Compound, Case, Method, Remark, "Core-level C 1s binding-energy shift (relative to C bonded to H, O and C in gaseous butanal) [eV]"
TMS-functionalized α-cristobalite SiO2(101) with 2.4 O-TMS and 2.4 OH per nm², "C atom (in C4H8O; bonded to H, O and C, and to C of the surface) of reacted butanal (turned into C5H11O (with CH3 from the slab, on Si)), adsorbate coverage of 0.61 per nm²", HSE06 ΔSCF on r²SCAN+rVV10 geometries, not checked against measurements; one of several forms of this termination; other products may be lower, -2.65